{"formula": "CdHfSb", "sg": "P4/nmm, #129", "xc": "r²SCAN", "remark": "without LO-TO splitting", "highest zone-center phonon frequency [cm-1]": 173}
{"formula": "BaCa2I6", "sg": "R-3m, #166", "case": "using the BaPb2I6 cell parameters", "xc": "r2SCAN+rVV10", "remark": "without LO-TO splitting", "highest zone-center phonon frequency [cm-1]": 198}
{"formula": "GaNa3O8P2", "sg": "C2/m, #12", "xc": "SevenNet-0+D3(BJ) (machine-learned potential)", "remark": "without LO-TO splitting", "highest zone-center phonon frequency [cm-1]": 1140}
{"formula": "LiPt2Y", "sg": "I4/mmm, #139", "xc": "BEEF-vdW", "remark": "without LO-TO splitting", "highest zone-center phonon frequency [cm-1]": 363}
{"formula": "CdPbS3Sn", "sg": "P3m1, #156", "xc": "r²SCAN", "remark": "without LO-TO splitting", "highest zone-center phonon frequency [cm-1]": 249}
{"formula": "La3LuO6", "sg": "P3m1, #156", "case": "under uniaxial strain of +3.6% in the [0001] direction", "xc": "r2SCAN+D3(BJ)", "remark": "without LO-TO splitting", "highest zone-center phonon frequency [cm-1]": 538}
{"formula": "RhAu", "sg": "I41/amd", "case": "on the lattice of RhPt", "xc": "HSE", "remark": "without LO-TO splitting", "highest zone-center phonon frequency [cm-1]": 244}
{"formula": "B2FeO6Y", "sg": "R-3, #148", "xc": "r²SCAN", "remark": "not the ground state; without LO-TO splitting", "highest zone-center phonon frequency [cm-1]": 1232}
{"formula": "LiO4RbW", "sg": "I-4, #82", "case": "under uniaxial strain of -2.4% in the [001] direction", "xc": "LDA", "remark": "without LO-TO splitting", "highest zone-center phonon frequency [cm-1]": 959}
{"formula": "F3KLi2", "sg": "Immm, #71", "case": "under biaxial strain of -1.6% in the (010) plane", "xc": "PET-MAD-S 1.6 (machine-learned potential)", "remark": "without LO-TO splitting", "highest zone-center phonon frequency [cm-1]": 528}
{"formula": "HgTe4Zn3", "sg": "Amm2, #38", "xc": "Stillinger-Weber (force field)", "remark": "without LO-TO splitting", "highest zone-center phonon frequency [cm-1]": 273}
{"formula": "AlAuTe4Zn2", "sg": "I-42m, #121", "case": "using the AgZn2AlTe4 cell parameters", "xc": "rev-vdW-DF2", "remark": "without LO-TO splitting", "highest zone-center phonon frequency [cm-1]": 291}